Simulation summary

According to transition-state theory on rev-vdW-DF2//r2SCAN+rVV10, the reaction [C6H5O]* + HfCl4 → Cl* + [C6H5O]HfCl3 at a full inhibitor layer of phenol (bound by phenol + OH* → C6H5O* + H2O; 4.1 per nm²), less one molecule per cell, on non-crystalline SiO2 with 4.1 surface OH groups per square nanometer (A = 1.45 nm², P = 10 Pa) (remark: not checked against measurements; an unconfirmed saddle; one patch of a glass that a learned potential made; the slab has a lower form; with estimated vibrations) has a log10(r_net / s⁻¹) per site at 150 °C, competing reactions neglected of -11.4, a log10(r_net / s⁻¹) per site at 250 °C, competing reactions neglected of -9.5 and a log10(r_net / s⁻¹) per site at 350 °C, competing reactions neglected of -8.1. According to RPBE//r2SCAN+rVV10, the reaction C4H3S* + H2O → thiophene + OH* at a full inhibitor layer of thiophene (bound by thiophene → C4H3S* + ½ H2; 4.7 per nm²) on bare Cu(111) (1.48 nm² cell) (remark: r2SCAN+rVV10 missed its lab check on layers' densities and losses; the reference surface relaxed to a lower form; the surface rearranged as it relaxed) has a reaction energy to the adsorbed products, relative to the separated reactants of -0.62 eV, a reaction energy including product desorption, relative to the separated reactants of -1.23 eV and a gaseous product desorption energy of -0.61 eV. At the optB88-vdW//r2SCAN+rVV10 level, the reaction [C5H7O2]* + Mo(C6H6)2 → [C5H7O2]Mo(C6H6)* + C6H6 at a full inhibitor layer of acetylacetone (enol) (bound by Hacac → C5H7O2* + ½ H2; 3.4 per nm²), less one molecule per cell, on pristine (100) surface of TiN (supercell area of 1.78 nm²) (remark: not checked against measurements; its electronic state is in doubt; the top may be a constrained point on the way into the layer) shows an activation energy from the adsorbed state of 1.26 eV. At the rev-vdW-DF2//r2SCAN+rVV10 level, the reaction Mo(cht)(CO)3 → Mo(cht)(CO)2* + CO* (Mo(cht)(CO)3 = tricarbonyl(cycloheptatriene)molybdenum) on bare TaN(100) (cubic, distorted) (supercell area of 1.54 nm²) (remark: not checked against measurements; a structure isn't fully relaxed; its electronic state is in doubt; the ideal slab's distortion is peculiar to this cell) shows a ΔE_r for forming the adsorbed products from the non-interacting reactants, with the surface annealed of -2.57 eV. At the r2SCAN+rVV10 level, the reaction [C2H5S2]* + Ru(tmm)(CO)3 → [C2H5S2]Ru(tmm)(CO)2* + CO (Ru(tmm)(CO)3 = tricarbonyl(trimethylenemethane)ruthenium) at a full inhibitor layer of 1,2-ethanedithiol (bound by ethanedithiol → C2H5S2* + ½ H2; 3.2 per nm²) on bare ruthenium(0001) (supercell area of 1.57 nm²) (remark: not checked against measurements; the top may be a constrained point on the way into the layer) shows an energy of the transition state with respect to the separated reactants of 0.82 eV. According to r2SCAN+rVV10, tris(methylcyclopentadienyl)yttrium adsorbed on a full inhibitor layer of (dimethylamino)trimethylsilane (bound by SiMe3(NMe2) + H* → SiC3H9* + C2H7N; 2.5 per nm²), less one molecule per cell, on non-crystalline HfO2 with 6.7 surface OH groups per square nanometer (supercell area of 1.19 nm²) (remark: one patch of a glass that a learned potential made) has a minimum Y(molecule)–H(inhibitor) distance of 3.00 Å, a precursor Y height above the top non-hydrogen atom of the undisturbed layer of -0.8 Å and a Bader net charge of the adsorbate of 0.02 e. At the rev-vdW-DF2//r2SCAN+rVV10 level, the reaction Mo(CO)6 → Mo(CO)5* + CO* on adsorbate-free (010) face of NiSi (Miller indices referred to the Pnma cell with b shortest) (supercell area of 1.13 nm²) (remark: r2SCAN+rVV10 missed its lab check on barriers; a lower path may exist; the slab has a lower form) shows an activation energy from the adsorbed state of 0.98 eV and an energy of the transition state with respect to the separated reactants of -0.10 eV. At the RPBE//r2SCAN+rVV10 level, the reaction C4H12NOSi* + H2 → C4H13NOSi + H* at a full inhibitor layer of bis(dimethylamino)dimethylsilane (bound by SiMe2(NMe2)2 + H* → SiC4H12N* + C2H7N; 1.9 per nm²) on OH-terminated disordered RuO2 layer on Ru(0001) at 3.8 OH/nm², modelling native ruthenium oxide (supercell area of 1.57 nm²) (remark: r2SCAN+rVV10 missed its lab check on layers' densities and losses; its electronic state is in doubt; one patch of a glass that a learned potential made; the reference surface relaxed to a lower form; the surface rearranged as it relaxed) shows an activation energy from the adsorbed state of 0.27 eV, an energy of the transition state with respect to the separated reactants of 0.31 eV, a reaction energy to the adsorbed products, relative to the separated reactants of -0.43 eV, a reaction energy including product desorption, relative to the separated reactants of -1.01 eV and a gaseous product desorption energy of -0.59 eV. According to ωB97M-V//r2SCAN+rVV10, the reaction O-H* + HfCl4 → O-HfCl3* + HCl at a full inhibitor layer of butylphosphonic acid (bound by BuPO3H2 + OH* → PC4H10O3* + H2O; 1.4 per nm²) on amorphous WO3 with an OH density of 4.1 nm⁻², as a model of native W oxide (supercell area of 1.46 nm²) (remark: not checked against measurements; one patch of a glass that a learned potential made) has an energy of the transition state with respect to the separated reactants of -0.45 eV, an activation energy from the adsorbed state of 0.79 eV, a change in transition-state energy on inhibition, inhibited minus uninhibited, most favourable site on each surface of 0.26 eV, a reaction energy to the adsorbed products, relative to the separated reactants of -1.33 eV and a reaction energy including product desorption, relative to the separated reactants of -0.99 eV. According to transition-state theory on HSE06-D3(BJ)//r2SCAN+rVV10, the reaction Si-H* + Ru(EtCp)2 → Si-Ru(EtCp)* + EtCpH (Ru(EtCp)2 = bis(ethylcyclopentadienyl)ruthenium) at a full inhibitor layer of butanethiol (bound by BuSH + NH2* → C4H9S* + NH3; 3.4 per nm²) on dimerized Si(100)-(2×1) slab bearing one NH2 per dimer along one side of the row and one H per dimer along the other (A = 1.18 nm², P = 10 Pa) (remark: not checked against measurements; with estimated vibrations) has an Arrhenius activation energy at 250 °C, relative to the adsorbed state of 2.65 eV, a log10(k/s⁻¹) from the adsorbed state at 250 °C of -14.5, a lg(k_rev/s⁻¹), T = 250 °C of 10.4 and a log10 of the reaction probability at 250 °C of -27.1. According to optB88-vdW//r2SCAN+rVV10, the reaction O-H* + MoCp2H2 → O-MoH(C5H5)2* + H2 (MoCp2H2 = bis(cyclopentadienyl)dihydridomolybdenum) on non-crystalline Ta2O5 with 4.7 surface OH groups per square nanometer (supercell area of 1.27 nm²) (remark: not checked against measurements; a structure isn't fully relaxed; one patch of a glass that a learned potential made; the slab has a lower form) has a reaction energy to the adsorbed products, relative to the separated reactants of -1.37 eV, a reaction energy including product desorption, relative to the separated reactants of -1.28 eV and a gaseous product desorption energy of 0.09 eV. At the transition-state theory on r2SCAN+rVV10 level, the reaction [C2H6N]* + HfCl4 → Cl* + [C2H6N]HfCl3* at a full inhibitor layer of (dimethylamino)trimethylsilane (bound by SiMe3(NMe2) → SiC3H9* + C2H6N*; 1.2 per nm²) on (110) face of tungsten with a half monolayer of atomic oxygen adsorbed in threefold hollow positions (2×1 periodicity) (A = 1.70 nm², P = 10 Pa) (remark: not checked against measurements; a higher saddle may lie on the way; an unconfirmed saddle; other bonds change too; with estimated vibrations) shows an Arrhenius activation energy at 250 °C, relative to the adsorbed state of 1.24 eV, a log10 of the pre-exponential factor for the reaction from the adsorbed state in s⁻¹ at 250 °C of 13.1, a log10(k/s⁻¹) from the adsorbed state at 250 °C of 1.2, a lg(k_rev/s⁻¹), T = 250 °C of -0.4 and a log10(r_fwd / s⁻¹) per site at 250 °C, reverse reaction neglected of 1.2.